According to LAK, monoclinic Ti2Ni7 (C2/m) (remark: doubtful: it includes the strain energy of another functional's geometry) has a formation enthalpy of -0.18 eV/atom. According to HSE, Mg2Zn3S5 (Imm2) has a cell parameter a of 3.894 Å, a lattice parameter b of 19.55 Å, a c of 5.511 Å, a D_calc of 3.206 g/cm3, a mean NN distance of 2.367 Å and a shortest S nearest-neighbour distance of 2.353 Å. At the optB88-vdW level, trigonal Nb2GeSTe (P3m1) shows a formation enthalpy of -0.49 eV/atom. At the DFT-LDA level, rhombohedral BaCoZnAl (R3m) shows an electronic density of states near the Fermi level (within about 0.2 eV) of 0.769 states/eV per atom and a mean carrier speed at the Fermi energy of 3.263 10⁵ m/s. According to SCAN, cubic antiperovskite Sr3SiO has a formation enthalpy of -1.49 eV/atom. According to PET-OMat-S (machine-learned potential), tetragonal MoCo2 (I41/amd) has a C44 of 134.2 GPa, a ν_VRH of 0.301, an aggregate compressional wave velocity VP of 6.047 km s⁻¹, a polycrystalline transverse sound velocity of 3.227 km s⁻¹ and an elastic-constant Debye temperature TD of 468.2 K. According to HSE, tetragonal Mn4Co5 (I4/mmm) has an electronic density of states near the Fermi level (within about 0.2 eV) of 0.252 states/eV per atom, a spin polarization near the Fermi level of -17.98 % and a maximum spin magnetic moment on a single atom of 3.904 μ_B. According to HSE, chalcopyrite copper gallium sulfide (I-42d) (-3% [110] uniaxial strain, lateral dimensions fixed) has a mean NN distance of 2.275 Å, a shortest S nearest-neighbour distance of 2.269 Å and a largest S–ligand distance in the first coordination shell of 2.300 Å. At the GGA-PBEsol level, trigonal AuAgIn2 (P3m1) shows an electronic density of states near the Fermi level (within about 0.2 eV) of 0.389 states/eV per atom and a mean carrier speed at the Fermi energy of 8.066 10⁵ m/s. At the HSE level, tetragonal NaAgZnSnS4 (I-4) (+1% biaxial strain parallel to (100)) shows a calculated energy gap of 2.06 eV. According to GGA-PBEsol, tetragonal Y2Mn3FeSi4 (P-4m2) (sheared by +1.5% between the [001] and [110] axes) has a calculated energy gap of 0.00 eV. At the SevenNet-0 (machine-learned potential) level, Au2AgSn (R3m) shows a C11 of 69.05 GPa, a C12 of 71.41 GPa, a C13 of 53.35 GPa, a C33 of 79.64 GPa and a C44 of -11.57 GPa. According to TPSS, monoclinic ZrPd2NiSi4 (Pm) (remark: doubtful: it includes the strain energy of another functional's geometry) has a formation enthalpy of -0.51 eV/atom. At the rVV10 level, IAtCl2 (P-1) (at 1 GPa) shows a cell volume per atom of 32.8 Å^3/atom. According to rVV10, trigonal NbReSTe3 (P3m1) has a cell volume per atom of 24.9 Å^3/atom. At the r²SCAN level, tetragonal CrPt12Zn3 (P4/mmm) (-1% biaxial strain parallel to (001)) shows a perpendicular strain ε⊥ along the (001) normal of 1.206 %.